DFT results

When La₇RuBr₁₂ in R-3, rhombohedral is calculated with r2SCAN+rVV10, the largest sphere-integrated spin magnetic moment is 0.25 Bohr magnetons. When MnAu3In in P21/m is calculated with r²SCAN, the largest sphere-integrated spin magnetic moment is 4.24 Bohr magnetons. When Tl₂NiHfO₆ in R3, rhombohedral is calculated with r2SCAN+U, the largest sphere-integrated spin magnetic moment is 1.72 Bohr magnetons. When Rb₃Cu₂NiF₉ in C2, monoclinic is calculated with r2SCAN+U, the largest sphere-integrated spin magnetic moment is 1.72 Bohr magnetons.